Computed values

BaGaAl in P-6m2, #187, (11-20) facet, t_film = 4.4 Å by HSE06 -> work function 2.86 eV
Ga2SiS in I-42d, #122 by HSE06 -> lattice constant a 5.547 Å, density 3.825 g/cm³, mean distance from S to its 4 nearest neighbours 2.448 Å